compound & symmetry & case & functional & lattice constant a [Å] & lattice constant c [Å] & mean distance from the doped site to its 4 nearest neighbours [Å] & change in volume per atom [%] \\
\hline
wurtzite CdS & P63mc & Mn substituting for Cd, 5.56% Mn & DFT (LDA) & 4.071 & 6.638 & 2.349 & -1.144 \\